DFT results

Formula & Case & Theory & Remark & E$_{rel}$ (q = +1, from the q = 0 geometry) [eV] & Electron–phonon coupling strength (Huang–Rhys factor) in charge state +1, from the geometry of charge state 0 & Effective harmonic phonon energy of the q = +1 potential energy curve in the +1/0 configuration coordinate diagram [meV] & E$_{rel}$ (q = 0, from the q = +1 geometry) [eV] & Electron–phonon coupling strength (Huang–Rhys factor) in charge state 0, from the geometry of charge state +1 & Effective harmonic phonon energy of the q = 0 potential energy curve in the +1/0 configuration coordinate diagram [meV] \\
\hline
ZnSe & Cr-on-Zn substitution, total magnetic moment 3 μB for q = +1 and 4 μB for q = 0 & DD-r2SCAN & such values missed their lab check & 0.34 & 21 & 15 & 0.36 & 21 & 15 \\